Calculated properties

CuPN2 (I-42d) by HSE06+D3 → volume 9.3 Å³ per atom
Hf3NbSi6As2 (C2/m) by r2SCAN meta-GGA → volume 16.6 Å³ per atom